Computed values

Cu2As (P4/nmm) by LDA (VWN) → electronic density of states near the Fermi level (within about 0.2 eV) 0.360 states/eV per atom
AuAg<sub>3</sub>, (0001) slab, approximately 10 Å thick by PBEsol (remark: doubtful) → electronic density of states near the Fermi level (within about 0.2 eV) 0.204 states/eV per atom
GeSiC (Imm2) by PBEsol → electronic density of states near the Fermi level (within about 0.2 eV) 0.113 states/eV per atom
MoN (molybdenum mononitride) (P6<sub>3</sub>/mmc) by PBEsol → electronic density of states near the Fermi level (within about 0.2 eV) 0.399 states/eV per atom